We ran r2SCAN+D3(BJ)+SOC on Ta5Rh4Pt (P4/mmm) (remark: doubtful: it includes the strain energy of another functional's geometry) and found that its formation energy is -0.54 eV per atom.
When the (101) surface of BaMn2Ge2 (I4/mmm) (11.5 Å film) is calculated with HISS (remark: doubtful: it includes the strain energy of another functional's geometry), the surface energy is 0.88 J/m².